We ran ωB97X-D3(BJ) on the reactant-side complex (gas-phase protolysis, Pt(CH3O)F5 + CH3OH → Pt(CH3O)2F4 + HF) (total spin 1) and found that its Pt–F distance (bond broken in the reaction) is 2.03 angstrom, its Mayer bond order (MBO) of the Pt–F bond cleaved during the reaction is 0.43, its H–O distance (bond broken in the reaction) is 1.21 angstrom, its Mayer bond order (MBO) of the H–O bond cleaved during the reaction is 0.50, its r(Pt–O) for the bond made in the reaction is 3.65 angstrom and its Pt-O Mayer bond order (bond formed by the reaction) is 0.00.